Simulation summary

Calculations on the phosphorus–carbon complex (P$_{Si}$–C$_{Si}$) in alpha-quartz silica (space group No. 154) (charge +1, atom: C with 3 O at 1.28 to 1.29 Å, part of the defect) with HSE06 ΔSCF on r²SCAN geometries (remark: such values missed their lab check) yield a core-level C 1s binding-energy shift (relative to C on Si's site at charge 0) of 1.20 eV.